First-principles data

| Compound | Space group | Functional | net magnetic moment μ [μB/atom] |
|---|---|---|---|
| Al$_3$Na$_7$O$_8$ | #2 | r2SCAN meta-GGA | 0.00 |